amorphous indium-zinc oxide (1:2 In:Zn), Zn atom (bonded to 4 O at 1.93 to 2.00 Å), defect-free, melt-quenched sample 3 | HSE06 on r2SCAN geometries (remark: such values missed their lab check; a learned potential made the glass) | ⁶⁷Zn quadrupolar coupling constant C_Q 17.6 MHz
CH3OH* → CH2OH* + H* on Cp-precovered Ru(10-15) (1.8 Cp/nm²), 1.69 nm² of surface per periodic cell | harmonic transition-state theory on optB88-vdW//rev-vdW-DF2 (remark: the same calculation in rev-vdW-DF2 missed its lab check on clean surfaces' barriers; the barrier may be too high, as the path starts above the reactants' lowest state) | log10 of the forward rate constant in s⁻¹ at 200 °C 4.7 | log10 of the forward rate constant in s⁻¹ at 300 °C 5.9 | log10 of the forward rate constant in s⁻¹ at 400 °C 6.8 | common logarithm of the rate constant of the back reaction in s⁻¹ per site, at 300 °C and unit coverages 3.6
BN [F-43m], Pd on B's site, with the pure elements as reservoirs | r2SCAN with HSE06 band edges (remark: not converged with the cell's size; not checked against measurements) | formation energy with the Fermi level at midgap 11.98 eV | defect charge state q (EF at midgap) 0.00 e
hafnium-doped, cation-deficient Al0.75Sc0.25N, hexagonal BN-like polymorph with planarity enforced, 6.25% dopant and 2.08% compensating vacancies on cation sites, in-plane cell vectors of the wurtzite phase's (0001) plane scaled by -2% biaxial strain, one special quasi-random Al32Sc12Hf3N48 cell | r2SCAN+rVV10 | mean atomic charge of Al from Bader analysis 2.52 e | mean atomic charge of Sc from Bader analysis 1.85 e | mean atomic charge of Hf from Bader analysis 2.33 e | mean atomic charge of N from Bader analysis -2.28 e
amorphous gallium-zinc oxide (2:1 Ga:Zn), O atom (bonded to 2 Ga and 1 Zn; 3.54 Å from the defect) at interstitial H (charge +1; as a hydroxyl; nearest metals Zn at 2.3 Å, Ga at 2.4 Å, Zn at 2.5 Å, Ga at 2.7 Å and Ga at 3.2 Å) | LAK on r2SCAN geometries (remark: such values missed their lab check; a learned potential made the glass; includes a lasting rearrangement of the glass) | ¹⁷O quadrupole coupling constant (C_Q) 5.61 MHz
(111) facet of SrF2, reaction Sr(CF3COO)* + F* + CF3COOH(g) → Sr(CF3COO)2* + HF(g) at a top Sr atom (originally bonded to 7 F), simulation cell with a 1.29 nm² cross-section parallel to the surface | HSE06-D3(BJ)//r2SCAN+rVV10 (remark: not checked against measurements) | reaction energy for uptake of the ligand -0.18 eV
polar orthorhombic (Pca21) ZrO2 with Sc on 12.5% of the cation sites and W on 6.25% of the cation sites, stress-free, one quasi-random Zr26Sc4W2O64 cell, single domain, axis 1 the long one and 3 along the polarization as counted from fluorite | r2SCAN+rVV10 | clamped-ion piezoelectric constant e33 0.64 C/m2 | ion-relaxation contribution to e33 -2.54 C/m2 | clamped-ion elastic constant C33 429 GPa
monoclinic ZrO2 [P21/c], Cl on O's site next to La on Zr's site, in its lowest form at each charge | HSE06 (remark: not checked against measurements) | ΔV_rel (q = +2, EF = EV) 20.1 Å³ | charge-state +2 relaxation volume, Fermi level pinned to the conduction band edge 18.9 Å³ | change in formation energy per unit tensile biaxial strain in the (001) plane for charge state +2 with the Fermi level at the valence band maximum -284 meV/% | strain sensitivity of the charged-state formation energy at the VBM, q = +2, uniaxial tensile stress along [100], signed per unit tensile strain -97 meV/%
wurtzite Al0.67Sc0.33N(0001) film sandwiched between Ti-terminated TiN(111) electrodes under short-circuit conditions, 8 cation planes thick, ordered alloy with zigzag chains of the rarer cation, rock-salt TiN strained to fit the film, single domain, with Ga in place of all the outermost cations at its top interface, polarized away from the top interface | RPBE on r2SCAN+rVV10 geometries (remark: not checked against measurements; the electrode is strained by up to 5.6%; an interface reacted; carriers spilled into the film in r2SCAN+rVV10, so barriers and fields reflect a pinned band edge, not the interface) | change in conduction band offset at the top electrode relative to the stoichiometric interface -1.37 eV
2×2 adatom structure of clean Si(111), reaction GeH3Cl(g) → GeH3* + Cl* (dissociative adsorption; GeH3 goes to the Si rest atom and Cl to the Si adatom) at an adatom and the nearest rest atom (bare Si and bare Si), cell cross-section 1.54 nm² parallel to the surface | transition-state theory on r2SCAN+rVV10 (remark: this method missed its lab check on barriers) | log10 of the rate in s⁻¹ per unoccupied site for gas-phase reactant at 1 Torr crossing the barrier at 400 °C 1.2 | log10 of the rate in s⁻¹ per unoccupied site for gas-phase reactant at 1 Torr crossing the barrier at 600 °C 1.5 | log10 of the rate in s⁻¹ per unoccupied site for gas-phase reactant at 1 Torr crossing the barrier at 800 °C 1.8 | log10 of the rate in s⁻¹ per unoccupied site for gas-phase reactant at 1 Torr crossing the barrier at 1000 °C 2.0 | log k (base 10, s⁻¹) referenced to the adsorbed state, T = 400 °C 9.3 | log k (base 10, s⁻¹) referenced to the adsorbed state, T = 600 °C 10.0
amorphous indium-gallium oxide (1:5 In:Ga), In atom (bonded to 4 O at 2.01 to 2.14 Å), defect-free, melt-quenched sample 7 | r2SCAN (remark: such values missed their lab check, which had only other elements; a learned potential made the glass) | ¹¹⁵In NMR quadrupolar coupling parameter C_Q -331 MHz | EFG tensor asymmetry 0.48
bare Cu(111) slab, surface Cu atom (bonded to 8 Cu, and to C and Al of the adsorbate; 0.1 Å above the adsorbate-free surface's top heavy atom) beside the adsorbed product of the step AlMe* → Al* + Me* (earlier: AlMe3 monomer dissociates at its bond to Me, then the fragment gives Me to the face), adsorbed at an areal density of 1.14/nm² | r2SCAN ΔSCF on r2SCAN+rVV10 geometries (remark: its lab check passed, but had no case like this; the product may have lower forms) | binding energy of the Cu 2p3/2 photoemission line (zero at the Fermi level, calibrated using one measured line) 932.77 eV | ΔBE(Cu 2p3/2) vs. the substrate peak -0.03 eV | initial-state term of ΔEB(Cu 2p3/2) relative to the substrate line -0.04 eV | relaxation contribution to the Cu 2p3/2 chemical shift with respect to the substrate peak 0.01 eV